First-principles data

a-HfO2 with a surface OH coverage of 6.7 per nm², reaction [C2H2N3]* + HfCl4 → Cl* + [C2H2N3]HfCl3* at a full inhibitor layer of 1,2,4-triazole (bound by triazole + OH* → C2H2N3* + H2O; 4.2 per nm²), 1.19 nm² supercell | optB88-vdW//r2SCAN+rVV10 (remark: not checked against measurements; one patch of a glass that a learned potential made) | reaction energy (from the separated reactants to the adsorbed products): -1.50 eV
clean TiN(100), reaction [C6H5N]H* + TiBr4 → [C6H5N]TiBr3* + HBr at a full inhibitor layer of aniline (bound by aniline → C6H6N* + ½ H2; 4.5 per nm²), less one molecule per cell,, 1.78 nm² supercell | rev-vdW-DF2//r2SCAN+rVV10 (remark: not checked against measurements) | reaction energy (from the separated reactants to the separated products): -0.61 eV
a-SiO2 with a surface OH coverage of 4.1 per nm², reaction [C8H17O3P]H* + HfCp(NMe2)3 → [C8H17O3P]Hf(C5H5)(NMe2)2* + HNMe2 (HfCp(NMe2)3 = (cyclopentadienyl)tris(dimethylamido)hafnium) at a full inhibitor layer of octylphosphonic acid (bound by OctPO3H2 + OH* → PC8H18O3* + H2O; 4.1 per nm²), less one molecule per cell,, 1.45 nm² supercell | rev-vdW-DF2//r2SCAN+rVV10 (remark: not checked against measurements; one patch of a glass that a learned potential made; the reference layer relaxed to a lower form; the slab has a lower form) | reaction energy (from the separated reactants to the separated products): -0.56 eV